Relaxed structures from a DFT study of the reaction O-V(NMe2)3* + H2O → O-V(NMe2)2(OH)* + HNMe2 (co-reactant's ligand exchange; following O-H* + V(NMe2)4 → O-V(NMe2)3* + HNMe2; the grafted V is bonded to one O of the surface) on α-cristobalite SiO2(101) with 4.9 single silanols per nm²

They can include metastable forms and reference structures, such as a clean host or a free molecule. Learned potentials proposed many of the starting structures, and made any amorphous part.

A slab (C6H33N3O64Si32V, net moment 1 μB), relaxed in r2SCAN+rVV10 with the first 40 atoms held:
139
Lattice="12.8567 0 0 -2.0524 12.6918 0 0 0 25" pbc="T T F"
H 7.08 2.814 6
H 3.353 5.987 6
H -0.375 9.16 6
H 8.755 12.333 6
H 1.73 0.184 6.474
H 10.859 3.357 6.474
H 7.132 6.53 6.474
H 3.405 9.703 6.474
O 5.86 1.102 7.332
O 2.133 4.275 7.332
O 11.262 7.448 7.332
O 7.535 10.621 7.332
Si 6.589 2.542 7.355
Si 2.862 5.715 7.355
Si -0.866 8.888 7.355
Si 8.264 12.061 7.355
Si 2.254 0.295 7.843
O 9.267 0.518 7.774
Si 11.383 3.467 7.843
O 5.539 3.691 7.774
Si 7.656 6.64 7.843
O 1.812 6.864 7.774
Si 3.929 9.813 7.843
O 10.941 10.037 7.774
O 0 2.816 7.898
O 9.129 5.989 7.898
O 5.402 9.162 7.898
O 1.675 12.335 7.898
Si 5.232 0.017 8.345
O 2.383 1.84 8.29
Si 1.505 3.19 8.345
O 11.512 5.013 8.29
Si 10.634 6.363 8.345
O 7.785 8.186 8.29
Si 6.907 9.536 8.345
O 4.058 11.358 8.29
O 7.806 2.577 8.414
O 4.078 5.75 8.414
O 0.351 8.923 8.414
O 9.481 12.096 8.414
Si 9.107 1.72 8.852
O 10.408 2.677 8.863
Si 5.377 4.891 8.854
O 6.68 5.846 8.864
Si 1.65 8.066 8.854
O 2.955 9.018 8.864
Si 10.777 11.238 8.852
O -0.775 12.191 8.864
O 5.258 0.641 9.833
O 1.526 3.84 9.818
O 10.667 7.004 9.823
O 6.918 10.168 9.829
O 10.551 10.669 10.346
O 8.934 1.156 10.356
O 5.183 4.317 10.354
O 1.45 7.5 10.354
O 0.109 2.133 11.22
O 9.184 5.339 11.21
O 1.759 11.662 11.247
Si 4.603 0.38 11.284
Si 0.861 3.568 11.255
Si 9.981 6.749 11.253
O 5.47 8.51 11.261
Si 6.257 9.928 11.277
O 3.586 1.595 11.617
O -0.181 4.752 11.603
O 8.965 7.956 11.584
O 5.247 11.138 11.622
Si 9.406 1.375 11.891
Si 5.652 4.521 11.892
Si 1.914 7.699 11.893
Si 11.061 10.847 11.872
O -0.329 10.213 12.047
O 10.878 0.769 12.149
O 7.129 3.92 12.136
O 3.385 7.078 12.13
O 9.52 2.943 12.268
O 5.761 6.086 12.274
O 2.025 9.25 12.315
O -1.675 12.408 12.28
O 5.761 0.399 12.414
Si 12.433 1.114 12.372
O 2.026 3.604 12.375
Si 8.673 4.312 12.362
O 11.129 6.748 12.393
Si 4.927 7.465 12.381
O 7.429 9.936 12.394
Si 1.198 10.646 12.392
Si 3.337 2.729 12.743
Si -0.404 5.885 12.74
Si 8.745 9.068 12.743
O 8.35 0.605 12.834
O 4.61 3.724 12.843
O 0.862 6.885 12.823
O 10.02 10.061 12.838
Si 5.056 12.264 12.778
O -0.174 1.825 13.822
O 8.893 5.03 13.814
O 1.384 11.356 13.813
O 5.103 8.135 13.856
H 0.751 1.833 14.113
O 2.939 2.028 14.162
H 9.795 4.983 14.161
O -0.733 5.171 14.169
H 8.669 7.39 14.221
H 6.011 8.251 14.165
O 8.432 8.324 14.159
O 4.945 11.579 14.243
H -0.407 4.272 14.294
H 4.502 10.726 14.294
H 3.334 1.17 14.361
H 10.593 11.515 15.035
H 2.82 7.612 15.241
H 1.103 8 15.193
H 5.088 0.295 15.39
H 10.902 9.058 15.406
V 1.189 10.878 15.607
H -0.995 12.617 15.605
C 2.005 8.092 15.799
C -1.528 11.692 15.829
N -0.597 10.583 15.939
N 2.322 9.481 16.061
H 4.4 9.143 16.171
C -1.278 9.337 16.224
C 4.726 0.487 16.404
H -0.566 8.529 16.385
H 4.431 1.542 16.481
H 1.857 7.525 16.73
C 3.596 9.635 16.734
N 1.57 12.297 16.737
H 10.777 11.834 16.768
H 3.853 10.688 16.853
H 5.582 0.334 17.078
H 10.968 9.435 17.132
H 3.569 9.175 17.733
C 1.121 12.46 18.101
H 2.876 0.808 18.293
H 0.266 11.813 18.294
H 1.914 12.208 18.821

A slab (C6H33N3O64Si32V, net moment 1 μB), relaxed in r2SCAN+rVV10 with the first 40 atoms held:
139
Lattice="12.8567 0 0 -2.0524 12.6918 0 0 0 25" pbc="T T F"
H 7.08 2.814 6
H 3.353 5.987 6
H -0.375 9.16 6
H 8.755 12.333 6
H 1.73 0.184 6.474
H 10.859 3.357 6.474
H 7.132 6.53 6.474
H 3.405 9.703 6.474
O 5.86 1.102 7.332
O 2.133 4.275 7.332
O 11.262 7.448 7.332
O 7.535 10.621 7.332
Si 6.589 2.542 7.355
Si 2.862 5.715 7.355
Si -0.866 8.888 7.355
Si 8.264 12.061 7.355
Si 2.254 0.295 7.843
O 9.267 0.518 7.774
Si 11.383 3.467 7.843
O 5.539 3.691 7.774
Si 7.656 6.64 7.843
O 1.812 6.864 7.774
Si 3.929 9.813 7.843
O 10.941 10.037 7.774
O 0 2.816 7.898
O 9.129 5.989 7.898
O 5.402 9.162 7.898
O 1.675 12.335 7.898
Si 5.232 0.017 8.345
O 2.383 1.84 8.29
Si 1.505 3.19 8.345
O 11.512 5.013 8.29
Si 10.634 6.363 8.345
O 7.785 8.186 8.29
Si 6.907 9.536 8.345
O 4.058 11.358 8.29
O 7.806 2.577 8.414
O 4.078 5.75 8.414
O 0.351 8.923 8.414
O 9.481 12.096 8.414
Si 9.109 1.722 8.85
Si 10.775 11.239 8.849
O 10.408 2.68 8.863
Si 5.376 4.89 8.859
O 6.68 5.845 8.864
Si 1.65 8.064 8.855
O 2.954 9.018 8.864
O -0.773 12.187 8.866
O 5.231 0.631 9.846
O 1.533 3.866 9.801
O 10.672 7.003 9.823
O 6.948 10.16 9.828
O 10.519 10.682 10.343
O 8.947 1.155 10.353
O 5.182 4.325 10.365
O 1.454 7.489 10.354
O 0.163 2.112 11.178
Si 0.885 3.565 11.237
O 9.194 5.333 11.21
O 5.489 8.483 11.237
Si 4.612 0.362 11.319
Si 9.996 6.739 11.256
Si 6.277 9.902 11.265
O 1.778 11.637 11.277
O -0.184 4.724 11.595
O 8.983 7.947 11.596
O 5.269 11.114 11.593
O 3.596 1.555 11.721
Si 9.432 1.373 11.883
Si 5.654 4.508 11.906
Si 1.916 7.673 11.896
Si 11.051 10.846 11.861
O -0.348 10.18 11.981
O 10.913 0.787 12.138
O 7.137 3.914 12.133
O 3.399 7.079 12.13
O 9.529 2.939 12.271
O 2.063 3.623 12.331
O 5.766 6.073 12.304
O 2.011 9.222 12.326
O -1.66 12.4 12.293
O 5.799 0.366 12.423
Si 12.473 1.125 12.35
Si 8.68 4.306 12.361
O 11.147 6.73 12.393
Si 4.942 7.458 12.374
O 7.43 9.912 12.401
Si 1.166 10.605 12.375
Si -0.394 5.851 12.74
O 8.386 0.581 12.818
Si 3.332 2.731 12.807
O 0.881 6.842 12.827
Si 8.756 9.057 12.751
O 10.019 10.066 12.843
Si 5.097 12.232 12.757
O 4.632 3.704 12.87
O -0.119 1.883 13.774
O 8.904 5.023 13.814
O 5.146 8.173 13.833
O 1.265 11.285 13.815
H 0.821 1.959 14.024
O 2.822 2.171 14.233
H -0.443 4.202 14.243
H 9.809 4.976 14.152
O -0.734 5.119 14.157
H 8.707 7.388 14.236
H 6.052 8.166 14.17
O 8.449 8.316 14.17
H 4.944 10.54 14.197
O 4.995 11.502 14.202
H 3.165 1.432 14.815
H 3.117 9.647 14.985
H 10.322 11.745 15.044
H 10.88 9.395 15.349
H 3.393 12.689 15.383
H 0.634 0.297 15.615
V 0.958 11.386 15.611
H 5.233 1.669 15.916
C -1.841 12.012 15.85
N -0.797 11.018 15.999
C 3.026 9.445 16.052
N 3.542 0.424 16.192
C 4.989 0.624 16.151
H 2.932 8.358 16.172
C -1.339 9.684 16.192
H -0.535 8.955 16.287
H 3.953 9.759 16.552
N 1.86 10.118 16.592
H 10.432 12.106 16.776
H 5.455 0.377 17.114
H 10.899 9.649 17.099
H 3.079 2.235 17.161
H 1.864 0.959 17.343
C 2.935 1.154 17.292
C 1.588 9.771 17.969
H 1.447 8.687 18.079
H 3.383 0.874 18.255
H 0.685 10.273 18.317
H 2.419 10.061 18.626

A slab (C6H33N3O64Si32V, net moment 1 μB), relaxed in r2SCAN+rVV10 with the first 40 atoms held:
139
Lattice="12.8567 0 0 -2.0524 12.6918 0 0 0 25" pbc="T T F"
H 7.08 2.814 6
H 3.353 5.987 6
H -0.375 9.16 6
H 8.755 12.333 6
H 1.73 0.184 6.474
H 10.859 3.357 6.474
H 7.132 6.53 6.474
H 3.405 9.703 6.474
O 5.86 1.102 7.332
O 2.133 4.275 7.332
O 11.262 7.448 7.332
O 7.535 10.621 7.332
Si 6.589 2.542 7.355
Si 2.862 5.715 7.355
Si -0.866 8.888 7.355
Si 8.264 12.061 7.355
Si 2.254 0.295 7.843
O 9.267 0.518 7.774
Si 11.383 3.467 7.843
O 5.539 3.691 7.774
Si 7.656 6.64 7.843
O 1.812 6.864 7.774
Si 3.929 9.813 7.843
O 10.941 10.037 7.774
O 0 2.816 7.898
O 9.129 5.989 7.898
O 5.402 9.162 7.898
O 1.675 12.335 7.898
Si 5.232 0.017 8.345
O 2.383 1.84 8.29
Si 1.505 3.19 8.345
O 11.512 5.013 8.29
Si 10.634 6.363 8.345
O 7.785 8.186 8.29
Si 6.907 9.536 8.345
O 4.058 11.358 8.29
O 7.806 2.577 8.414
O 4.078 5.75 8.414
O 0.351 8.923 8.414
O 9.481 12.096 8.414
Si 9.107 1.721 8.849
O 10.407 2.678 8.862
Si 5.378 4.89 8.851
O 6.679 5.847 8.864
Si 1.651 8.065 8.854
O 2.953 9.02 8.864
Si 10.782 11.239 8.854
O -0.775 12.196 8.863
O 5.255 0.67 9.814
O 1.523 3.829 9.825
O 10.661 7.006 9.822
O 6.879 10.171 9.833
O 8.933 1.149 10.347
O 5.189 4.292 10.341
O 1.456 7.493 10.354
O 10.603 10.671 10.358
Si 4.575 0.426 11.248
O 9.157 5.379 11.232
O 1.744 11.695 11.227
O 0.049 2.188 11.251
Si 0.846 3.598 11.265
Si 9.969 6.781 11.255
O 5.448 8.549 11.323
Si 6.23 9.969 11.299
O 3.537 1.63 11.554
O -0.164 4.815 11.59
O 8.969 8.005 11.573
O 5.23 11.182 11.662
Si 9.386 1.391 11.882
Si 5.65 4.518 11.877
Si 1.923 7.705 11.893
Si 11.07 10.89 11.895
O 7.124 3.918 12.149
O 3.384 7.077 12.148
O 10.848 0.769 12.171
O 9.525 2.964 12.23
O 5.762 6.087 12.219
O -0.313 10.297 12.164
O 2.049 9.272 12.262
O -1.686 12.458 12.269
O 5.719 0.475 12.379
Si 12.396 1.145 12.389
O 2.003 3.61 12.398
Si 8.667 4.323 12.366
O 11.118 6.783 12.395
Si 4.929 7.458 12.41
O 7.431 9.99 12.386
Si 1.241 10.662 12.378
Si 3.325 2.732 12.721
Si -0.408 5.93 12.742
Si 8.74 9.113 12.733
O 8.309 0.658 12.825
O 4.597 3.728 12.825
O 0.854 6.935 12.837
O 10.018 10.101 12.839
Si 4.995 12.325 12.801
O 8.899 4.998 13.836
O 1.497 11.36 13.832
O -0.222 1.822 13.857
O 5.123 8.026 13.916
O 2.994 1.97 14.127
O 8.403 8.37 14.144
H 3.317 1.065 14.216
H 0.69 1.787 14.178
H 9.812 4.975 14.155
O -0.758 5.193 14.154
H 6.032 8.173 14.204
H 2.406 11.306 14.165
O 4.731 11.699 14.249
H -0.38 4.319 14.303
H 8.734 7.473 14.263
H 8.579 11.676 14.712
H 6.49 2.912 14.817
H 8.12 2.263 15.061
H 7.237 10.605 15.125
C 7.898 11.38 15.523
C 7.183 2.506 15.565
H 10.727 1.247 15.914
V 5.295 12.355 15.911
H 4.72 9.596 15.965
N 7.132 12.514 15.997
H 4.636 2.029 16.112
N 6.626 1.326 16.204
H 7.381 3.298 16.299
H 8.502 10.928 16.322
C 10.003 0.829 16.629
C 5.344 1.593 16.828
H 9.385 1.641 17.012
C 4.687 9.819 17.034
H 4.917 0.674 17.228
N 4.659 11.252 17.261
H 3.781 9.348 17.437
H 10.576 0.41 17.468
H 5.551 9.341 17.521
H 5.458 2.313 17.651
C 4.602 11.592 18.664
H 4.628 12.675 18.796
H 3.678 11.213 19.123
H 5.445 11.159 19.221

A slab (C6H35N3O65Si32V, net moment 1 μB), relaxed in r2SCAN+rVV10 with the first 40 atoms held:
142
Lattice="12.8567 0 0 -2.0524 12.6918 0 0 0 25" pbc="T T F"
H 7.08 2.814 6
H 3.353 5.987 6
H -0.375 9.16 6
H 8.755 12.333 6
H 1.73 0.184 6.474
H 10.859 3.357 6.474
H 7.132 6.53 6.474
H 3.405 9.703 6.474
O 5.86 1.102 7.332
O 2.133 4.275 7.332
O 11.262 7.448 7.332
O 7.535 10.621 7.332
Si 6.589 2.542 7.355
Si 2.862 5.715 7.355
Si -0.866 8.888 7.355
Si 8.264 12.061 7.355
Si 2.254 0.294 7.843
O 9.266 0.518 7.774
Si 11.383 3.467 7.843
O 5.539 3.691 7.774
Si 7.656 6.64 7.843
O 1.812 6.864 7.774
Si 3.929 9.813 7.843
O 10.942 10.037 7.774
O 0 2.816 7.898
O 9.129 5.989 7.898
O 5.402 9.162 7.898
O 1.675 12.335 7.898
Si 5.232 0.017 8.345
O 2.383 1.84 8.29
Si 1.505 3.19 8.345
O 11.512 5.013 8.29
Si 10.634 6.363 8.345
O 7.785 8.186 8.29
Si 6.907 9.536 8.345
O 4.058 11.358 8.29
O 7.806 2.577 8.414
O 4.078 5.75 8.414
O 0.351 8.923 8.414
O 9.48 12.096 8.414
Si 9.098 1.716 8.847
Si 5.378 4.892 8.846
O 10.406 2.67 8.868
O 6.682 5.845 8.866
Si 1.653 8.069 8.853
O 2.957 9.02 8.863
Si 10.778 11.239 8.856
O -0.775 12.193 8.863
O 5.293 0.662 9.82
O 1.502 3.79 9.847
O 10.676 6.986 9.833
O 6.937 10.185 9.821
O 8.836 1.135 10.326
O 5.177 4.306 10.338
O 1.487 7.514 10.363
O 10.581 10.67 10.355
O 5.585 8.465 11.246
O 1.801 11.665 11.197
Si 4.651 0.376 11.267
Si 0.916 3.563 11.334
O 9.305 5.3 11.303
Si 10.056 6.734 11.294
Si 6.311 9.912 11.278
O 0.144 2.154 11.42
O 3.631 1.584 11.61
O 9.014 7.913 11.642
O 5.256 11.072 11.65
O -0.084 4.784 11.695
Si 9.417 1.271 11.827
Si 5.724 4.488 11.848
O 10.883 0.615 11.872
Si 2.012 7.735 11.881
Si -1.747 10.853 11.878
O 7.195 3.84 12.011
O -0.272 10.224 12.037
O 3.479 7.095 12.095
O 5.854 6.044 12.248
O 9.564 2.831 12.252
Si 8.731 4.204 12.336
O 2.111 9.287 12.299
O -1.651 12.4 12.319
O 5.809 0.379 12.395
Si 12.345 1.048 12.423
O 2.139 3.614 12.398
O 11.225 6.769 12.412
Si 5.031 7.43 12.365
O 7.497 9.944 12.377
Si 1.254 10.669 12.364
Si 3.442 2.718 12.74
O 8.407 0.512 12.833
O 4.718 3.704 12.841
Si -0.284 5.956 12.792
Si 8.798 9.071 12.756
O 10.093 10.031 12.843
Si 5.077 12.215 12.792
O 0.983 6.945 12.851
O 8.93 4.885 13.82
O 5.213 8.071 13.848
O 1.452 11.419 13.767
O 12.162 1.575 13.919
H 6.116 8.251 14.139
H 3.273 1.047 14.218
O 3.19 2.011 14.188
O 8.446 8.378 14.192
O -0.444 5.343 14.298
O 4.937 11.571 14.269
H 8.827 7.509 14.352
H 4.281 10.875 14.402
H -0.05 2.092 14.467
H 11.554 4.943 14.474
H 8.598 4.375 14.563
H 1.481 8.214 14.978
H 1.786 2.784 15.122
H 0.73 3.925 15.098
H 10.741 11.55 15.105
H 3.176 7.791 15.177
H 11.122 9.102 15.189
H 5.225 0.431 15.383
O 0.896 3.029 15.428
V 1.351 10.932 15.576
C 2.323 8.27 15.672
H -0.91 12.63 15.818
N -0.426 10.582 15.925
C -1.4 11.662 15.927
C -1.062 9.286 16.037
N 2.636 9.647 16.006
H -0.324 8.486 16.079
C 4.847 0.585 16.395
H 4.672 9.297 16.403
H 4.504 1.623 16.485
H 2.068 7.681 16.566
N 1.726 12.344 16.698
C 3.792 9.756 16.87
H 10.886 11.67 16.866
H 11.189 9.235 16.952
H 5.692 0.448 17.085
H 4.024 10.8 17.076
H 3.622 9.241 17.827
C 1.218 12.506 18.044
H 2.891 0.834 18.195
H 0.41 11.801 18.232
H 2.009 12.336 18.788

A slab (C6H35N3O65Si32V, net moment 1 μB), relaxed in r2SCAN+rVV10 with the first 40 atoms held:
142
Lattice="12.8567 0 0 -2.0524 12.6918 0 0 0 25" pbc="T T F"
H 7.08 2.814 6
H 3.353 5.987 6
H -0.375 9.16 6
H 8.755 12.333 6
H 1.73 0.184 6.474
H 10.859 3.357 6.474
H 7.132 6.53 6.474
H 3.405 9.703 6.474
O 5.86 1.102 7.332
O 2.133 4.275 7.332
O 11.262 7.448 7.332
O 7.535 10.621 7.332
Si 6.589 2.542 7.355
Si 2.862 5.715 7.355
Si -0.866 8.888 7.355
Si 8.264 12.061 7.355
Si 2.254 0.294 7.843
O 9.266 0.518 7.774
Si 11.383 3.467 7.843
O 5.539 3.691 7.774
Si 7.656 6.64 7.843
O 1.812 6.864 7.774
Si 3.929 9.813 7.843
O 10.942 10.037 7.774
O 0 2.816 7.898
O 9.129 5.989 7.898
O 5.402 9.162 7.898
O 1.675 12.335 7.898
Si 5.232 0.017 8.345
O 2.383 1.84 8.29
Si 1.505 3.19 8.345
O 11.512 5.013 8.29
Si 10.634 6.363 8.345
O 7.785 8.186 8.29
Si 6.907 9.536 8.345
O 4.058 11.358 8.29
O 7.806 2.577 8.414
O 4.078 5.75 8.414
O 0.351 8.923 8.414
O 9.48 12.096 8.414
Si 9.101 1.721 8.846
O 10.41 2.669 8.867
Si 5.38 4.892 8.852
O 6.681 5.849 8.864
Si 1.65 8.066 8.855
O 2.955 9.018 8.864
Si 10.777 11.238 8.854
O -0.775 12.192 8.865
O 5.254 0.645 9.835
O 1.529 3.817 9.829
O 10.682 6.995 9.827
O 6.942 10.169 9.827
O 8.853 1.161 10.337
O 5.208 4.314 10.352
O 1.461 7.5 10.357
O 10.556 10.675 10.352
O 9.279 5.262 11.211
O 5.529 8.462 11.234
O 1.812 11.621 11.238
Si 4.64 0.346 11.298
O 0.153 2.113 11.284
Si 0.909 3.545 11.289
Si 10.032 6.697 11.267
Si 6.299 9.888 11.274
O 8.986 7.874 11.621
O 5.269 11.073 11.637
O 3.61 1.531 11.698
O -0.13 4.724 11.654
Si 9.413 1.308 11.844
O 10.884 0.658 11.927
Si 5.716 4.501 11.879
Si 1.954 7.682 11.89
Si 11.082 10.822 11.876
O -0.299 10.198 12.015
O 7.194 3.891 12.101
O 3.431 7.06 12.095
Si 12.392 1.053 12.349
O 9.574 2.86 12.292
O 5.817 6.061 12.284
O 2.058 9.227 12.333
O -1.673 12.372 12.334
O 5.819 0.363 12.406
O 2.105 3.588 12.376
Si 8.742 4.245 12.359
O 11.179 6.705 12.405
Si 4.973 7.435 12.362
O 7.473 9.89 12.386
Si 1.224 10.621 12.382
O 8.406 0.53 12.832
Si 3.408 2.717 12.773
O 4.687 3.703 12.835
Si -0.346 5.866 12.788
O 0.928 6.86 12.836
Si 8.78 9.015 12.752
O 10.063 9.996 12.833
Si 5.094 12.208 12.783
O 8.949 4.957 13.815
O 5.133 8.124 13.833
O 1.384 11.351 13.796
O 12.494 1.663 13.853
H 12.058 2.5 14.038
H 9.85 4.935 14.168
O -0.672 5.191 14.223
H 6.039 8.216 14.158
O 8.455 8.303 14.183
O 4.968 11.527 14.248
O 3.103 2.132 14.265
H 8.709 7.376 14.266
H 4.605 10.635 14.278
H 3.222 1.19 14.436
H 0.045 4.711 14.709
H 10.525 11.531 14.988
H 1.677 3.098 15.088
H 2.589 7.587 15.273
H 0.884 8.031 15.292
H -1.028 12.679 15.312
H 5.201 0.188 15.409
O 1.164 3.783 15.554
H 10.842 9.141 15.612
V 1.149 10.949 15.597
C -1.551 11.809 15.706
C 1.814 8.104 15.856
N -0.637 10.703 15.933
H 1.824 4.308 16.015
H 4.253 9.058 16.084
N 2.188 9.484 16.076
C 4.8 0.459 16.39
H 4.627 1.543 16.4
C -1.331 9.515 16.385
H -0.628 8.728 16.649
H 10.809 12.102 16.641
C 3.503 9.604 16.673
H 3.813 10.647 16.74
N 1.524 12.423 16.674
H 1.688 7.559 16.806
H 5.583 0.242 17.132
H 10.921 9.744 17.273
H 3.514 9.182 17.689
C 3.046 0.033 17.984
H 2.833 1.107 18.077
H 0.07 12.174 18.154
H 1.704 12.463 18.783

A slab (C6H35N3O65Si32V, net moment 1 μB), relaxed in r2SCAN+rVV10 with the first 40 atoms held:
142
Lattice="12.8567 0 0 -2.0524 12.6918 0 0 0 25" pbc="T T F"
H 7.08 2.814 6
H 3.353 5.987 6
H -0.375 9.16 6
H 8.755 12.333 6
H 1.73 0.184 6.474
H 10.859 3.357 6.474
H 7.132 6.53 6.474
H 3.405 9.703 6.474
O 5.86 1.102 7.332
O 2.133 4.275 7.332
O 11.262 7.448 7.332
O 7.535 10.621 7.332
Si 6.589 2.542 7.355
Si 2.862 5.715 7.355
Si -0.866 8.888 7.355
Si 8.264 12.061 7.355
Si 2.254 0.294 7.843
O 9.266 0.518 7.774
Si 11.383 3.467 7.843
O 5.539 3.691 7.774
Si 7.656 6.64 7.843
O 1.812 6.864 7.774
Si 3.929 9.813 7.843
O 10.942 10.037 7.774
O 0 2.816 7.898
O 9.129 5.989 7.898
O 5.402 9.162 7.898
O 1.675 12.335 7.898
Si 5.232 0.017 8.345
O 2.383 1.84 8.29
Si 1.505 3.19 8.345
O 11.512 5.013 8.29
Si 10.634 6.363 8.345
O 7.785 8.186 8.29
Si 6.907 9.536 8.345
O 4.058 11.358 8.29
O 7.806 2.577 8.414
O 4.078 5.75 8.414
O 0.351 8.923 8.414
O 9.48 12.096 8.414
Si 9.1 1.719 8.849
Si 5.378 4.892 8.849
O 10.408 2.669 8.866
O 6.68 5.848 8.864
Si 1.65 8.066 8.859
O 2.955 9.017 8.864
Si 10.778 11.243 8.858
O -0.771 12.19 8.863
O 5.289 0.634 9.829
O 1.555 3.798 9.839
O 10.671 6.996 9.827
O 6.912 10.175 9.827
O 8.847 1.155 10.337
O 5.188 4.306 10.343
O 1.456 7.515 10.37
O 10.56 10.728 10.376
O 0.101 2.098 11.226
O 9.213 5.305 11.211
O 5.467 8.5 11.236
O 1.778 11.642 11.238
Si 4.621 0.361 11.265
Si 0.886 3.512 11.275
Si 10.001 6.719 11.263
Si 6.25 9.92 11.273
O 3.594 1.578 11.557
O -0.133 4.724 11.595
O 8.983 7.92 11.61
O 5.234 11.116 11.642
Si 9.371 1.336 11.855
Si 5.665 4.516 11.874
Si 1.911 7.701 11.916
Si 11.042 10.892 11.915
O 10.838 0.687 11.979
O 7.138 3.909 12.121
O -0.341 10.275 12.092
O 3.389 7.099 12.157
O 9.52 2.897 12.259
O 5.765 6.08 12.251
O 5.759 0.394 12.411
Si 12.339 1.124 12.377
O 2.029 3.502 12.428
Si 8.687 4.274 12.355
O 11.156 6.702 12.397
Si 4.943 7.465 12.374
O 1.984 9.247 12.366
O 7.427 9.91 12.383
Si 1.199 10.669 12.411
O -1.727 12.433 12.417
Si 3.391 2.677 12.721
Si -0.375 5.837 12.745
Si 8.742 9.05 12.745
O 8.349 0.571 12.841
O 4.616 3.723 12.818
O 0.873 6.862 12.845
O 10.009 10.05 12.84
Si 5.042 12.247 12.796
O 12.341 1.96 13.762
O 8.903 4.983 13.812
O 5.167 8.129 13.841
O 1.418 11.414 13.818
H 3.386 0.917 14.089
O 3.229 1.875 14.14
H -0.567 4.098 14.103
H 6.081 8.28 14.117
H 9.803 4.941 14.161
O -0.671 5.062 14.151
H 8.66 7.392 14.244
O 8.42 8.323 14.169
O 4.908 11.587 14.267
H 4.329 10.82 14.365
H 0.078 1.808 14.536
H 11.344 8.732 14.686
H 1.759 7.844 15.035
H 10.672 11.089 15.109
H 1.966 2.023 15.346
H 3.455 7.629 15.43
H -0.125 8.078 15.579
C -0.932 8.806 15.614
V 1.311 10.723 15.572
H 4.988 0.308 15.665
O 1.128 1.946 15.848
C 2.518 8.07 15.784
N -0.426 10.153 15.805
N 2.68 9.503 15.958
C -1.513 11.105 15.975
H -1.13 12.117 16.102
H 1.02 2.782 16.311
H 11.257 8.531 16.441
H 4.741 9.366 16.364
C 4.507 0.399 16.643
H 4.059 1.398 16.713
H 2.239 7.573 16.725
C 3.829 9.802 16.793
N 1.464 12.051 16.837
H 10.742 10.845 16.856
H 3.984 10.876 16.886
H 5.299 0.335 17.403
H 3.707 9.38 17.801
C 0.879 12.078 18.159
H 2.425 0.345 18.337
H 0.15 11.276 18.266
H 1.646 11.958 18.937

A slab (C6H35N3O65Si32V, net moment 1 μB), relaxed in r2SCAN+rVV10 with the first 40 atoms held:
142
Lattice="12.8567 0 0 -2.0524 12.6918 0 0 0 25" pbc="T T F"
H 7.08 2.814 6
H 3.353 5.987 6
H -0.375 9.16 6
H 8.755 12.333 6
H 1.73 0.184 6.474
H 10.859 3.357 6.474
H 7.132 6.53 6.474
H 3.405 9.703 6.474
O 5.86 1.102 7.332
O 2.133 4.275 7.332
O 11.262 7.448 7.332
O 7.535 10.621 7.332
Si 6.589 2.542 7.355
Si 2.862 5.715 7.355
Si -0.866 8.888 7.355
Si 8.264 12.061 7.355
Si 2.254 0.294 7.843
O 9.266 0.518 7.774
Si 11.383 3.467 7.843
O 5.539 3.691 7.774
Si 7.656 6.64 7.843
O 1.812 6.864 7.774
Si 3.929 9.813 7.843
O 10.942 10.037 7.774
O 0 2.816 7.898
O 9.129 5.989 7.898
O 5.402 9.162 7.898
O 1.675 12.335 7.898
Si 5.232 0.017 8.345
O 2.383 1.84 8.29
Si 1.505 3.19 8.345
O 11.512 5.013 8.29
Si 10.634 6.363 8.345
O 7.785 8.186 8.29
Si 6.907 9.536 8.345
O 4.058 11.358 8.29
O 7.806 2.577 8.414
O 4.078 5.75 8.414
O 0.351 8.923 8.414
O 9.48 12.096 8.414
Si 9.102 1.72 8.847
Si 5.381 4.894 8.846
O 10.41 2.67 8.866
O 6.68 5.853 8.861
Si 1.65 8.064 8.856
O 2.952 9.02 8.864
Si 10.776 11.241 8.852
O -0.771 12.187 8.867
O 1.562 3.811 9.831
O 10.69 7.017 9.815
O 6.96 10.19 9.815
O 5.195 0.58 9.867
O 8.862 1.16 10.34
O 5.223 4.314 10.341
O 1.466 7.483 10.355
O 10.535 10.699 10.356
O 0.198 2.073 11.242
O 9.292 5.28 11.188
O 5.456 8.536 11.174
Si 6.277 9.93 11.245
Si 0.939 3.514 11.286
Si 10.043 6.711 11.252
Si 4.634 0.403 11.378
O 1.774 11.697 11.515
O -0.137 4.681 11.613
O 8.993 7.884 11.608
O 5.288 11.146 11.6
O 3.663 1.641 11.742
Si 9.435 1.33 11.842
O 10.908 0.681 11.917
Si 5.739 4.565 11.855
Si 1.955 7.652 11.89
Si 11.057 10.824 11.88
O -0.337 10.169 12.004
O 7.203 3.93 12.097
O 3.445 7.061 12.101
O 5.882 6.144 12.18
Si 12.41 1.074 12.347
O 9.581 2.886 12.263
Si 8.755 4.269 12.342
Si 4.985 7.476 12.31
O 2.033 9.2 12.331
O 5.869 0.445 12.423
O 2.082 3.578 12.421
O 11.21 6.719 12.373
O 7.433 9.879 12.377
O -1.672 12.364 12.388
Si 1.164 10.559 12.498
Si -0.345 5.824 12.737
Si 8.747 9.015 12.736
O 8.449 0.55 12.849
O 4.684 3.865 12.837
O 0.937 6.807 12.829
O 10.019 10.012 12.833
Si 5.119 12.253 12.776
Si 3.456 2.815 12.853
O 12.458 1.827 13.784
O 8.981 4.994 13.791
O 5.211 8.167 13.776
O 1.153 11.04 14.029
H 9.885 4.943 14.133
H 6.125 8.158 14.095
O -0.7 5.116 14.165
H 8.672 7.357 14.229
O 8.418 8.286 14.16
H 4.942 10.539 14.169
O 4.949 11.503 14.205
H -0.418 4.196 14.256
O 3.38 2.284 14.363
H 11.241 8.38 14.444
H -0.369 12.547 14.372
H 0.156 1.389 14.463
H 2.671 1.664 14.631
H -0.025 7.873 15.031
O 1.498 0.489 15.084
C -0.974 8.325 15.328
H 10.226 10.446 15.345
H 4.508 0.048 15.783
H 4.115 8.802 15.808
V 0.924 10.348 15.754
H 1.916 0.041 15.876
N -0.757 9.647 15.891
H 3.612 10.494 15.921
H 11.404 7.659 16.059
C 10.858 10.316 16.23
N 2.109 9.098 16.388
C 3.501 9.508 16.379
H 2.403 7.023 16.544
H -1.805 11.295 16.663
C 4.152 0.024 16.816
N 0.95 11.821 16.946
H 10.292 9.716 16.954
H 3.876 1.051 17.086
H 0.838 7.61 17.14
C 1.899 7.843 17.073
H 3.899 9.566 17.401
H 2.927 12.408 17.467
H 2.309 7.881 18.091
C 0.494 11.732 18.323
H -0.329 11.023 18.408
H 2.202 0.018 18.685
H 1.302 11.401 18.989
